r2SCAN+rVV10 predicts that GaGeSe [P63mc] has a mean electron mass within the layers of 0.12 mₑ.